Simulation summary

DD-PBE0 on HSE06 geometries run on beta-Ga2O3 (space group C2/m, no. 12), Ca_Ga–Li_Ga pair, charge -2, spin 1/2, on the Ga site with 4 O at a mean 1.84 Å and the Ga site with 6 O at a mean 2.00 Å, about C1 symmetry, nucleus: O with 1 Ga at 1.93 Å, 1 Li at 1.95 Å and 1 Ca at 2.28 Å, with the most spin finished: isotropic ¹⁷O hyperfine constant A_iso = -42.4 MHz, uniaxial hyperfine constant b of the oxygen-17 nucleus (A∥ = a + 2b) = -132 MHz, oxygen-17 quadrupole coupling constant (QCC) = -15.8 MHz, net spin within the atom's Voronoi cell = 0.907 electrons
TASK on r2SCAN geometries run on heavily doped InGaZnO4 (R3m) in which 1.4×10²¹ tantalum atoms per cm³ replace 11.1% of the gallium atoms, Ga and Zn ordered into separate layers, periodic C_1h impurity centers in the neutral charge state, lattice vectors from r2SCAN before doping, SOC off (remark: not checked against measurements; another form is close in energy, and other methods may prefer it) finished: band centre of the lowest Ta d band within the conduction band, measured from the valence band maximum = 4.50 eV, minimum energy of the lowest Ta d level in the CB, measured from the valence band maximum = 4.33 eV, upper edge of the lowest Ta d-derived band in the conduction band, above the VBM = 4.55 eV, lowest CB Ta d level occupation = 1 %, Ta site-projected fraction of the lowest Ta d-like CB state = 66 %